Calculated properties

r²SCAN+rVV10 run on C22H16Cd3N30S6 (P-1) finished: mean Cd Bader volume = 16.2 Å³, mean C Bader volume = 9.3 Å³, mean N Bader volume = 14.4 Å³, mean H Bader volume = 5.5 Å³, mean S Bader volume = 31.2 Å³
r2SCAN meta-GGA run on ZnScCrS4 (Imma) finished: mean Zn Bader volume = 13.5 Å³, mean Sc Bader volume = 9.8 Å³, mean Cr Bader volume = 9.9 Å³, mean S Bader volume = 25.4 Å³
r2SCAN meta-GGA run on Cr2FeIr6 (Fmmm) finished: mean Cr Bader volume = 9.1 Å³, mean Fe Bader volume = 9.8 Å³, mean Ir Bader volume = 15.8 Å³
r²SCAN+rVV10 run on C25H32F6NO2PRu (P1) finished: mean F Bader volume = 14.9 Å³
r2SCAN meta-GGA run on B11 TiAg (P4/nmm) finished: mean Ti Bader volume = 14.0 Å³, mean Ag Bader volume = 19.6 Å³
r2SCAN meta-GGA run on BaSr(SeO3)2 (R-3) finished: mean Ba Bader volume = 26.8 Å³, mean Sr Bader volume = 17.1 Å³, mean Se Bader volume = 14.6 Å³, mean O Bader volume = 17.7 Å³
r2SCAN meta-GGA run on D019 MoIr3 finished: mean Mo Bader volume = 11.6 Å³, mean Ir Bader volume = 15.3 Å³
r2SCAN meta-GGA run on CaPd8Pt4 (I4/mmm) finished: mean Ca Bader volume = 13.3 Å³, mean Pd Bader volume = 16.5 Å³, mean Pt Bader volume = 17.4 Å³
r2SCAN meta-GGA run on UCr2Si2 (I4/mmm) finished: mean U Bader volume = 21.1 Å³, mean Cr Bader volume = 12.9 Å³, mean Si Bader volume = 19.0 Å³
r2SCAN meta-GGA run on K2SnTeO6 (R3) finished: mean K Bader volume = 18.8 Å³, mean Sn Bader volume = 10.5 Å³, mean Te Bader volume = 8.9 Å³, mean O Bader volume = 16.1 Å³
r2SCAN meta-GGA run on CaPd12Sn3 (P4/mmm) finished: mean Ca Bader volume = 11.4 Å³, mean Pd Bader volume = 16.9 Å³, mean Sn Bader volume = 15.5 Å³
r2SCAN meta-GGA run on Sr5Al4 (C2/m) finished: mean Sr Bader volume = 24.8 Å³, mean Al Bader volume = 47.6 Å³
r²SCAN+rVV10 run on C14H11ErN2O11 (P-1) finished: mean N Bader volume = 12.3 Å³, mean H Bader volume = 3.2 Å³, mean Er Bader volume = 12.1 Å³, mean C Bader volume = 8.4 Å³, mean O Bader volume = 15.9 Å³
r2SCAN meta-GGA run on Na2AgPdF6 (P1) finished: mean Na Bader volume = 8.4 Å³, mean Ag Bader volume = 18.8 Å³, mean Pd Bader volume = 12.9 Å³, mean F Bader volume = 15.4 Å³
r2SCAN meta-GGA run on NiIrCu2 (C2/m) finished: mean Ni Bader volume = 10.6 Å³, mean Ir Bader volume = 16.3 Å³, mean Cu Bader volume = 10.6 Å³
r²SCAN+rVV10 run on rock-salt praseodymium phosphide finished: mean Pr Bader volume = 20.7 Å³, mean P Bader volume = 31.8 Å³
r²SCAN+rVV10 run on C21H14N4 (P-1) finished: mean C Bader volume = 9.8 Å³, mean H Bader volume = 6.6 Å³, mean N Bader volume = 22.4 Å³
r2SCAN meta-GGA run on CaLa3GaSi3 (Pmm2) finished: mean Ca Bader volume = 15.5 Å³, mean La Bader volume = 25.8 Å³, mean Ga Bader volume = 31.0 Å³, mean Si Bader volume = 28.0 Å³
r2SCAN meta-GGA run on Hf3IrCu2 (P-3m1) finished: mean Hf Bader volume = 14.1 Å³, mean Ir Bader volume = 26.2 Å³, mean Cu Bader volume = 16.7 Å³
r2SCAN meta-GGA run on YbRu4B4 (I41/acd) finished: mean Yb Bader volume = 13.3 Å³, mean Ru Bader volume = 14.6 Å³, mean B Bader volume = 7.8 Å³
r²SCAN+U run on AcNiOsO6 (P312) finished: mean Ni Bader volume = 8.5 Å³, mean Ac Bader volume = 22.6 Å³, mean Os Bader volume = 9.5 Å³, mean O Bader volume = 13.9 Å³
r2SCAN meta-GGA run on TiTaMn4 (F-43m) finished: mean Ti Bader volume = 10.3 Å³, mean Ta Bader volume = 16.7 Å³, mean Mn Bader volume = 13.6 Å³
r²SCAN+rVV10 run on Ba4Te3F2 (C2/m) finished: mean Ba Bader volume = 28.0 Å³, mean Te Bader volume = 52.2 Å³, mean F Bader volume = 16.8 Å³
r²SCAN+U+rVV10 run on Au2VBr6 (C2/c) finished: mean Au Bader volume = 26.9 Å³, mean V Bader volume = 9.6 Å³, mean Br Bader volume = 31.8 Å³